Computed values

Task: estimate the DFT (r2SCAN) result for Y3Zr3TaN8 [R-3m].
Answer: average DOS within approximately ±0.4 eV of the Fermi level 0.176 states/eV per atom

Q: What does DFT (LDA) give for hexagonal tungsten mononitride [P-6m2]?
A: The average DOS within approximately ±0.4 eV of the Fermi level is 0.512 states/eV per atom.

Q: What does DFT (r2SCAN) give for Br substituting for Te in Pd6SnTe2 [P31m] (1 in 12)?
A: The average DOS within approximately ±0.4 eV of the Fermi level is 0.417 states/eV per atom.

Task: estimate the MS-B86bl result for GaAg3Ba4 [Pmm2].
Answer: average DOS within approximately ±0.4 eV of the Fermi level 0.795 states/eV per atom

Q: What does DFT (r2SCAN) give for Ga3Ru2Ca [Cmcm]?
A: The average DOS within approximately ±0.4 eV of the Fermi level is 0.533 states/eV per atom.

Q: What does BEEF-vdW give for a neutral missing copper atom (v_{Cu}) (10-fold site) in copper(I) telluride [Cmcm] (36-atom cell)?
A: The average DOS within approximately ±0.4 eV of the Fermi level is 0.417 states/eV per atom.

Q: What does DFT (r2SCAN) give for selenium replacing tellurium (Se_{Te}) in NiCu3Te4 [P-43m] (1 in 16)?
A: The average DOS within approximately ±0.4 eV of the Fermi level is 0.712 states/eV per atom.

Task: estimate the hybrid DFT (HSE06) result for Mo substituting for V in Ta5VSn2 [P-4m2] (1 in 4).
Answer: average DOS within approximately ±0.4 eV of the Fermi level 0.771 states/eV per atom

Q: What does DFT (LDA) give for cobalt replacing iron (Co_{Fe}) in FeRuSi [Cmcm] (25% Co)?
A: The average DOS within approximately ±0.4 eV of the Fermi level is 1.008 states/eV per atom, the electron spin polarization in an energy window around E_F is -19.04 %, the net spin magnetisation per cell is 5.876 μB and the maximum atom-resolved spin moment is 1.552 μB.

Q: What does hybrid DFT (HSE06) give for a neutral missing selenium atom (v_{Se}) in Sc3SeS2 [Immm] (30-atom cell)?
A: The average DOS within approximately ±0.4 eV of the Fermi level is 0.459 states/eV per atom.

Task: estimate the optB88-vdW result for SnZn2Au3Sc3 [Amm2].
Answer: average DOS within approximately ±0.4 eV of the Fermi level 0.482 states/eV per atom

Q: What does DFT (LDA) give for a neutral missing iridium atom (v_{Ir}) in RhIrMoW [Pmmm] (32-atom cell)?
A: The average DOS within approximately ±0.4 eV of the Fermi level is 0.676 states/eV per atom.

Task: estimate the N12 result for a neutral Ti-on-Al antisite in Ti2MoAlC2 [P63mc] (48-atom cell).
Answer: average DOS within approximately ±0.4 eV of the Fermi level 0.425 states/eV per atom

Q: What does DFT-PBEsol give for a neutral missing lanthanum atom (v_{La}) in ZnPt2LaSi [P4/nmm] (30-atom cell)?
A: The average DOS within approximately ±0.4 eV of the Fermi level is 0.617 states/eV per atom.

Q: What does r²SCAN+SOC give for V11Ir [Immm]?
A: The average DOS within approximately ±0.4 eV of the Fermi level is 1.203 states/eV per atom.

Q: What does vdW-DF2 give for Nb6RhAu [Pm-3]?
A: The average DOS within approximately ±0.4 eV of the Fermi level is 1.057 states/eV per atom.